First-principles data

1. gaseous IrCl2(OH), name: dichloro(hydroxo)iridium: r2SCAN-D4//ωB97X-D3(BJ) (remark: not checked against measurements; a ground state's spin is unsure) vertical ionization potential 8.84 eV, adiabatic ionization potential 8.74 eV, E(neutral) − E(anion) with both at the neutral equilibrium geometry 1.97 eV, electron affinity (adiabatic) 2.74 eV
2. gaseous AlEt2Cl, name: chlorodiethylaluminium: CCSD(T)//ωB97X-D3(BJ) vertical ionization potential 9.57 eV, adiabatic ionization potential 8.87 eV
3. gaseous Mo(cod)(CO)4, name: tetracarbonyl(1,5-cyclooctadiene)molybdenum: r2SCAN-D4//ωB97X-D3(BJ) (remark: not checked against measurements) vertical ionization potential 7.39 eV, adiabatic ionization potential 7.24 eV, electron affinity (adiabatic) 0.40 eV, anion vertical electron detachment energy (VEDE) 1.28 eV
4. gaseous BCl(NMe2), name: chloro(dimethylamido)boron: PBE0-D3(BJ)//ωB97X-D3(BJ) (remark: not checked against measurements) vertical ionization potential 7.95 eV, adiabatic ionization potential 6.50 eV, E(neutral) − E(anion) with both at the neutral equilibrium geometry -0.03 eV, electron affinity (adiabatic) 0.39 eV, anion vertical electron detachment energy (VEDE) 0.97 eV
5. gaseous SiCl(OSiH3), name: chloro(siloxo)silicon: CCSD(T)//ωB97X-D3(BJ) (remark: not checked against measurements) vertical ionization potential 9.91 eV, adiabatic ionization potential 9.11 eV, E(neutral) − E(anion) with both at the neutral equilibrium geometry 0.33 eV, electron affinity (adiabatic) 0.66 eV, anion vertical electron detachment energy (VEDE) 0.99 eV
6. gaseous SiN, name: silicon mononitride: ωB97M-V//ωB97X-D3(BJ) (remark: not checked against measurements) vertical ionization potential 10.12 eV, E(neutral) − E(anion) with both at the neutral equilibrium geometry 2.83 eV, anion vertical electron detachment energy (VEDE) 2.85 eV
7. gaseous HfCl2(NMe2), name: dichloro(dimethylamido)hafnium: B2GP-PLYP-D3(BJ)//ωB97X-D3(BJ) (remark: not checked against measurements) vertical ionization potential 6.93 eV, adiabatic ionization potential 6.76 eV, E(neutral) − E(anion) with both at the neutral equilibrium geometry 0.80 eV, electron affinity (adiabatic) 0.84 eV, anion vertical electron detachment energy (VEDE) 1.00 eV
8. gaseous Si(NCO)4, name: tetrakis(isocyanato)silane: r2SCAN-D4//ωB97X-D3(BJ) (remark: not checked against measurements) vertical ionization potential 10.30 eV, adiabatic ionization potential 10.40 eV, electron affinity (adiabatic) 0.59 eV, anion vertical electron detachment energy (VEDE) 2.51 eV
9. gaseous Pt(CO)2(SMe2), name: dicarbonyl(dimethyl sulfide)platinum: B2GP-PLYP-D3(BJ)//ωB97X-D3(BJ) (remark: not checked against measurements) vertical ionization potential 8.26 eV, adiabatic ionization potential 7.51 eV, E(neutral) − E(anion) with both at the neutral equilibrium geometry 0.29 eV, electron affinity (adiabatic) 0.48 eV, anion vertical electron detachment energy (VEDE) 0.63 eV
10. gaseous SeO2F2, name: difluorodioxoselenium: r2SCAN-D4//ωB97X-D3(BJ) (remark: not checked against measurements) vertical ionization potential 12.77 eV, adiabatic ionization potential 12.42 eV, E(neutral) − E(anion) with both at the neutral equilibrium geometry 0.83 eV, anion vertical electron detachment energy (VEDE) 4.68 eV
11. gaseous SiO(OH), name: hydroxooxosilicon: B2GP-PLYP-D3(BJ)//ωB97X-D3(BJ) (remark: not checked against measurements) vertical ionization potential 10.17 eV, adiabatic ionization potential 9.08 eV, E(neutral) − E(anion) with both at the neutral equilibrium geometry 2.12 eV, electron affinity (adiabatic) 2.49 eV, anion vertical electron detachment energy (VEDE) 2.93 eV
12. gaseous FeH2, name: iron dihydride: CCSD(T)//ωB97X-D3(BJ) (remark: not checked against measurements) vertical ionization potential 10.03 eV, first adiabatic ionization energy (cation relaxes to a rearranged structure) 7.95 eV, E(neutral) − E(anion) with both at the neutral equilibrium geometry 0.89 eV, electron affinity (adiabatic) 0.87 eV, anion vertical electron detachment energy (VEDE) 0.89 eV
13. gaseous BH(OEt), name: ethoxohydridoboron: r2SCAN-D4//ωB97X-D3(BJ) (remark: not checked against measurements) vertical ionization potential 7.98 eV, adiabatic ionization potential 6.33 eV, electron affinity (adiabatic) -0.05 eV, anion vertical electron detachment energy (VEDE) 0.21 eV
14. gaseous Sn(OH)(OiPr), name: hydroxo(isopropoxo)tin: PBE0-D3(BJ)//ωB97X-D3(BJ) (remark: not checked against measurements) vertical ionization potential 9.17 eV, adiabatic ionization potential 8.65 eV, E(neutral) − E(anion) with both at the neutral equilibrium geometry 0.44 eV, electron affinity (adiabatic) 0.67 eV, anion vertical electron detachment energy (VEDE) 1.02 eV
15. gaseous VCl3I, name: trichloroiodovanadium: B2GP-PLYP-D3(BJ)//ωB97X-D3(BJ) (remark: not checked against measurements; the double hybrid and the other functionals disagree) vertical ionization potential 7.88 eV
16. gaseous GaMe(dmae), name: (2-dimethylaminoethoxo)(methyl)gallium: B2GP-PLYP-D3(BJ)//ωB97X-D3(BJ) (remark: not checked against measurements) vertical ionization potential 6.26 eV, adiabatic ionization potential 5.04 eV, E(neutral) − E(anion) with both at the neutral equilibrium geometry 0.21 eV, electron affinity (adiabatic) 0.80 eV, anion vertical electron detachment energy (VEDE) 1.40 eV
17. gaseous MoBr2(CO), name: dibromo(carbonyl)molybdenum: CCSD(T)//ωB97X-D3(BJ) (remark: not checked against measurements) vertical ionization potential 8.38 eV, adiabatic ionization potential 8.07 eV, E(neutral) − E(anion) with both at the neutral equilibrium geometry 2.29 eV, electron affinity (adiabatic) 2.64 eV, anion vertical electron detachment energy (VEDE) 2.90 eV
18. gaseous MoCpBr, name: bromo(cyclopentadienyl)molybdenum: r2SCAN-D4//ωB97X-D3(BJ) (remark: not checked against measurements) vertical ionization potential 6.61 eV, adiabatic ionization potential 6.42 eV, E(neutral) − E(anion) with both at the neutral equilibrium geometry 0.75 eV, electron affinity (adiabatic) 0.81 eV, anion vertical electron detachment energy (VEDE) 0.79 eV
19. gaseous ReO3(OMe), name: methoxotrioxorhenium: CCSD(T)//ωB97X-D3(BJ) (remark: not checked against measurements) vertical ionization potential 11.76 eV, adiabatic ionization potential 11.27 eV, E(neutral) − E(anion) with both at the neutral equilibrium geometry 0.57 eV, electron affinity (adiabatic) 1.37 eV, anion vertical electron detachment energy (VEDE) 1.92 eV
20. gaseous NbO2Br, name: bromodioxoniobium: CCSD(T)//ωB97X-D3(BJ) (remark: not checked against measurements) vertical ionization potential 11.14 eV, adiabatic ionization potential 10.76 eV, E(neutral) − E(anion) with both at the neutral equilibrium geometry 2.24 eV, electron affinity (adiabatic) 2.48 eV, anion vertical electron detachment energy (VEDE) 2.55 eV
21. gaseous Pt(CO)2(CNMe), name: dicarbonyl(methyl isocyanide)platinum: ωB97M-V//ωB97X-D3(BJ) (remark: not checked against measurements) vertical ionization potential 8.18 eV, adiabatic ionization potential 7.32 eV, E(neutral) − E(anion) with both at the neutral equilibrium geometry 0.26 eV, electron affinity (adiabatic) 0.62 eV, anion vertical electron detachment energy (VEDE) 1.20 eV
22. gaseous BMeCl2, name: dichloro(methyl)borane: r2SCAN-D4//ωB97X-D3(BJ) (remark: this method's mean absolute error is over its lab check's limit) vertical ionization potential 11.03 eV
23. gaseous RuOBr, name: bromooxoruthenium: PBE0-D3(BJ)//ωB97X-D3(BJ) (remark: not checked against measurements; a ground state's spin is unsure; lacks the spin-orbit correction) vertical ionization potential 9.48 eV
24. gaseous GeCl2(C2H4), name: dichloro(ethylene)germanium: PBE0-D3(BJ)//ωB97X-D3(BJ) (remark: not checked against measurements) vertical ionization potential 9.40 eV, adiabatic ionization potential 8.73 eV, E(neutral) − E(anion) with both at the neutral equilibrium geometry 0.49 eV, electron affinity (adiabatic) 1.48 eV, anion vertical electron detachment energy (VEDE) 2.59 eV
25. gaseous SiH3(NSi2H6), name: trisilylamine (TSA): B2GP-PLYP-D3(BJ)//ωB97X-D3(BJ) (remark: not checked against measurements) vertical ionization potential 9.75 eV, adiabatic ionization potential 9.14 eV
26. gaseous AsF2Cl, name: chlorodifluoroarsine: r2SCAN-D4//ωB97X-D3(BJ) (remark: this method's mean absolute error is over its lab check's limit) vertical ionization potential 11.57 eV
27. gaseous Rh(SiH3)(CO)4, name: tetracarbonyl(silyl)rhodium: r2SCAN-D4//ωB97X-D3(BJ) (remark: not checked against measurements) vertical ionization potential 9.03 eV, adiabatic ionization potential 8.17 eV, electron affinity (adiabatic) 1.27 eV, anion vertical electron detachment energy (VEDE) 2.10 eV
28. gaseous HfF3(OH), name: trifluoro(hydroxo)hafnium: r2SCAN-D4//ωB97X-D3(BJ) (remark: not checked against measurements) vertical ionization potential 12.42 eV, adiabatic ionization potential 11.87 eV, electron affinity (adiabatic) 0.08 eV, anion vertical electron detachment energy (VEDE) 1.88 eV
29. gaseous Se(SiH3), name: (silyl)selenium: B2GP-PLYP-D3(BJ)//ωB97X-D3(BJ) (remark: not checked against measurements) vertical ionization potential 9.28 eV, adiabatic ionization potential 9.04 eV, E(neutral) − E(anion) with both at the neutral equilibrium geometry 2.42 eV, electron affinity (adiabatic) 2.59 eV, anion vertical electron detachment energy (VEDE) 2.77 eV
30. gaseous GaMe2(OH), name: hydroxodimethylgallium: B2GP-PLYP-D3(BJ)//ωB97X-D3(BJ) (remark: not checked against measurements) vertical ionization potential 9.96 eV, adiabatic ionization potential 9.08 eV
31. gaseous ReS3, name: rhenium trisulfide: PBE0-D3(BJ)//ωB97X-D3(BJ) (remark: not checked against measurements) vertical ionization potential 9.31 eV, adiabatic ionization potential 9.17 eV, E(neutral) − E(anion) with both at the neutral equilibrium geometry 3.14 eV, electron affinity (adiabatic) 3.31 eV, anion vertical electron detachment energy (VEDE) 3.36 eV
32. gaseous Sb(NH2)3, name: triamidoantimony: r2SCAN-D4//ωB97X-D3(BJ) (remark: not checked against measurements) vertical ionization potential 8.39 eV, adiabatic ionization potential 7.85 eV